Simulation summary

According to RPBE on rescaled r2SCAN geometries, the substitutional Ti-P pair (both on Cu sites) in Cu (copper) (Fm-3m, #225) (108-site supercell) (remark: not checked against measurements; only an order of magnitude, with no vibrational entropy) has a log10 of the equilibrium association constant K = [XY]/([X][Y]) in dilute solution at 100 °C (pair and free-solute concentrations per host atom) of 5.4 and a log10 of the equilibrium association constant K = [XY]/([X][Y]) in dilute solution at 400 °C (pair and free-solute concentrations per host atom) of 3.5.
At the r2SCAN level, interstitial N paired with Mn substituting for Al in Al (aluminum) (Fm-3m, #225) (108-site supercell) (remark: not checked against measurements; may not be converged with the k-mesh; only an order of magnitude, with no vibrational entropy) shows a log10 of the equilibrium association constant K = [XY]/([X][Y]) in dilute solution at 100 °C (pair and free-solute concentrations per host atom) of 1.8 and a log10 of the equilibrium association constant K = [XY]/([X][Y]) in dilute solution at 400 °C (pair and free-solute concentrations per host atom) of 1.5.